Computed values

B2 Er3 Ni7 [P6_3/mmc] | r2SCAN | bulk elastic modulus: 156 GPa
K1 O5 Pd1 Rb1 Te1 [Pmmn] | r2SCAN | calculated Eg: 1.85 eV
Cs2La4O4Te3 [I4/mmm] | r2SCAN | net magnetization: 0.00 Bohr magnetons per atom
F2 O4 Se1 Sn1 [P4/n] | G0W0@r2SCAN | calculated Eg (G0W0): 7.08 eV
BaCu2O2 [I41/amd] | a learned potential, on slabs that it relaxed and DFT didn't | weighted surface energy ⟨γ⟩ from the Wulff construction (slabs optimised with an ML potential, not with DFT): 0.87 J/m2 | area fraction of the dominant facet family in the Wulff shape (MLIP-relaxed slabs, no DFT relaxation): 35 % | flatness of the Wulff polyhedron based on surface slabs relaxed only with a machine-learned force field: 1.01 | elongation of the Wulff polyhedron based on surface slabs relaxed by a machine-learned force field instead of DFT: 1 | Wulff shape sphericity (MLIP-relaxed slabs, no DFT relaxation): 0.94
Bi2 I1 O4 Sc1 [P4/mmm] | r2SCAN+rVV10 | enthalpy of formation: -2.04 eV/atom
MnHf3Se7 [Pnma] | r2SCAN+rVV10 | net magnetization: 0.00 Bohr magnetons per atom
Mo2 Si1 Tc1 [P4_2/mmc] | r2SCAN+rVV10 | enthalpy of formation: -0.29 eV/atom
La1 Mn1 O6 Sb1 Sr1 [Pc] | r2SCAN+U | net magnetization: 0.00 Bohr magnetons per atom
As1 Ca1 Li1 [P6_3/mmc] | HSE06 | calculated smallest direct band-gap energy Eg,dir: 2.15 eV | bandgap calculated with spin–orbit coupling (SOC): 1.59 eV
Cd2 Nb2 O7 [Ima2] | r2SCAN | ρ: 6.16 g/cm3 | decomposition energy ΔEd (compound minus competing phases): 11 meV per atom | atomization energy per atom: 5.52 eV/atom [experiment: Cd2 Nb2 O7 (cubic, Fd-3m): density = 6.28 g/cm³ (298 K)]
Pr6OsBr10 [P-1] | r2SCAN+rVV10 | ρ: 5.21 g/cm3 | decomposition energy ΔEd (compound minus competing phases): -9 meV per atom
Nb3Sb [Pm-3n], (111) surface | r2SCAN | work function φ: 3.81 eV
As6 Ge5 O25 [R-3] | r2SCAN+rVV10, averaged at 300 K | average effective mass of holes: 4.73 m0
Cs1 Te3 Th2 [P4/mmm] | r2SCAN (remark: the magnetic order is undecided) | net magnetization: 0.11 Bohr magnetons per atom
Pr1 Pt1 Sb1 [P6_3mc] | r2SCAN (remark: 4f moments left out) | net magnetization: 0.00 Bohr magnetons per atom